- Bi6FeNb3O18 (P1): r2SCAN+U hole mass (along a) 2.7 m_e, hole mass (along b) 5.7 m_e
- Cu4O(PO4)2 (P-1): DFT (r2SCAN) hole mass (at 14° from [101]) 6.9 m_e, hole mass (at 13° from [1−1−1]) 14 m_e, hole mass (at 21° from b) 24 m_e
- Li2CeSc2Se6 (C2/m): DFT (r2SCAN) hole mass (normal to the ab plane) 0.67 m_e, hole mass (along a) 1.8 m_e, hole mass (along b) 2.0 m_e
- Gd3OsO7 (Amm2): DFT (r2SCAN) hole mass (along c) 1.4 m_e, hole mass (along b) 31 m_e
- K2TlYO4 (P2/m): DFT (r2SCAN) hole mass (along b) 1.8 m_e, hole mass (at 18° from a) 1.9 m_e, hole mass (at 18° from the normal to the ab plane) 5.0 m_e
- C7H8O5 (C2/c): r2SCAN+rVV10 hole mass (along a) 4.2 m_e, hole mass (along b) 12 m_e, hole mass (normal to the ab plane) 21 m_e
- La2AgF8 (C2/m): DFT (r2SCAN) hole mass (along b) 6.7 m_e, hole mass (along a) 14 m_e
- ScPSe2S2 (P-1): r2SCAN+rVV10 hole mass (at 17° from the normal to the ac plane) 1.0 m_e, hole mass (at 22° from [1−1−1]) 3.9 m_e, hole mass (at 21° from a) 5.3 m_e
- C12H12N2O2S2 (P21/c): r2SCAN+rVV10 hole mass (along b) 2.4 m_e, hole mass (along c) 4.6 m_e
- Gd2SiO5 (C2/c): DFT (r2SCAN) hole mass (at 2° from c) 1.7 m_e, hole mass (along b) 20 m_e
- Na2Y2HfS6 (C2/m): DFT (r2SCAN) hole mass (along b) 0.52 m_e, hole mass (along a) 0.67 m_e, hole mass (normal to the ab plane) 5.2 m_e
- Cs2Li2HfSe4 (C222): r2SCAN+rVV10 hole mass (along b) 0.96 m_e, hole mass (along c) 1.0 m_e, hole mass (along a) 1.5 m_e